DFT results

Formula, Symmetry, Method, Direction-averaged hole mass m_h (harmonic mean) [mₑ]
trigonal BePbSe3Zn, "P3m1, trigonal", TASK, 0.459